Within PBEsol on HSE06 geometries, Mg_Al–N_O in α-aluminum oxide (charge 0, spin 1, about C1 symmetry, nucleus: O with 3 Al at 1.83 to 1.94 Å and 1 Mg at 2.07 Å, 2.7 Å from the atom with the most spin) (remark: the sign means little, as η is near 1) is found to have a ¹⁷O NQCC of 2.15 MHz.
N on O's site next to Zn on Ga's site in beta-Ga2O3 [C2/m] (charge +3, spin 1/2, on the Ga site with 4 O at a mean 1.84 Å and the O site with 3 Ga at a mean 1.91 Å, about Cs symmetry, nucleus: O with 1 Zn at 1.92 Å and 3 Ga at 1.94 to 2.00 Å, 2.6 Å from the atom with the most spin) was studied in r2SCAN on HSE06 geometries, where its ¹⁷O NQCC equals -1.57 MHz and its ∫(ρ↑ − ρ↓) dV over the atom's Voronoi cell equals 0.026 electrons.
Within r2SCAN on HSE06 geometries, Si_Hf–W_Hf in monoclinic hafnia (charge +1, spin 1/2, about C1 symmetry, nucleus: O with 1 W at 1.99 Å and 2 Hf at 2.10 to 2.14 Å, 1.99 Å from the atom with the most spin) is found to have a ¹⁷O NQCC of -2.50 MHz and a ∫(ρ↑ − ρ↓) dV over the atom's Voronoi cell of 0.043 electrons.